First-principles data

Calculations on PdNa2H6 in Fm-3m with DFT-HSE06 yield a theoretical min. direct gap of 4.67 eV.

Calculations on Ti2Rb2O5 in C2/m with DFT-HSE06 yield a theoretical min. direct gap of 5.16 eV.

Calculations on Be2BaO3 in R-3m with DFT-HSE06 yield a theoretical min. direct gap of 5.43 eV.

Calculations on Al2GeSe4 in P1 with DFT-HSE06 yield a theoretical min. direct gap of 2.64 eV.